Si_2Ge≡Ge• dangling bond with added O, near the SiO2/relaxed Si0.5Ge0.5(001) interface, z = 0.9 Å into Si0.5Ge0.5, with z = 0 at interface 1 / HISS (remark: one site in one model; shallow levels aren't counted; a lower structure may be missing; the passivant also bonds to other atoms; its rebonding leaves an atom further out short of a bond) / stable charge with the Fermi level at the VBM of Si0.5Ge0.5: 1 e / stable charge with the Fermi level at the CBM of Si0.5Ge0.5: -1 e